r2SCAN+rVV10 predicts that WSe2 in P63/mmc (2H polytype, in shear on (10-10) along [-12-10], other stresses relaxed) has a gap between the layers (at 17.5% shear strain) of 3.231 Å, a gap between the layers (at 21% shear strain) of 3.218 Å and a gap between the layers (at 24.5% shear strain) of 3.199 Å.
r2SCAN+rVV10 predicts that hexagonal BN in P63/mmc, No. 194 (hexagonal layered structure, (0001) plane sheared in [1-100], with the other stresses fully relaxed) has a gap between the layers (at 8.2% shear strain) of 3.286 Å, a gap between the layers (at 8.8% shear strain) of 3.288 Å, a gap between the layers (at 9.6% shear strain) of 3.293 Å and a gap between the layers (at 10.5% shear strain) of 3.301 Å.